DFT results

Formula & Space group & System & Method & Remark & Electron affinity χ [eV] \\
\hline
AgLiF$_{2}$ & #122 & (1 1 0) facet, 3.7 Å thick film & HSE06@PBE & - & 3.19 \\
B$_{2}$NP & #160 & (11$\bar{2}$0) facet, 8.7 Å thick film & DFT-PBE & - & 4.60 \\
ZrTiO4 & Pmma & (100) surface, 5.8 Å film & DFT-PBEsol & - & 4.24 \\
AlBNP & Cm & (010) surface, 7.7 Å film & DFT-PBEsol & - & 4.16 \\
ordered Mg$_{0.5}$Cd$_{0.5}$Te & #156 & (11$\bar{2}$0) facet, 9.2 Å thick film & PBE0@PBE & - & 2.96 \\
ordered HgSe$_{0.5}$Te$_{0.5}$ & #156 & (11$\bar{2}$0) facet, 9.1 Å thick film & DFT (LDA) & - & 4.89 \\
Al4InGaSe6 & - & 2D sheet & PBE+D3(BJ) & doubtful & 3.57 \\
ordered Sc$_{0.5}$In$_{0.5}$N & #123 & (1 1 0) facet, 6.9 Å thick film & r²SCAN+D3(BJ)-ATM & - & 3.66 \\
Ga$_{3}$In$_{2}$As$_{4}$Sb & #160 & (11$\bar{2}$0) facet, 4.2 Å thick film & DFT-r2SCAN & - & 3.63 \\
Sn$_{3}$CdO$_{4}$ & #38 & 2D sheet, 1 monolayer & PBE+D3(BJ) & doubtful & 3.58 \\
wurtzite MgS & - & (10$\bar{1}$0) facet, 7.0 Å thick film & DFT-r2SCAN & - & 2.74 \\
NbTaMgO$_{6}$ & #113 & (1 0 0) facet, 9.5 Å thick film & vdW-DF-cx & - & 5.04 \\